Computed values

Formula & Symmetry & System & Functional & Density of states within about 0.4 eV of the Fermi level [states/eV per atom] \\
\hline
tetragonal InNbTi2 & P4/mmm & neutral V_Ti, 32-atom cell & HSE06 & 0.748 \\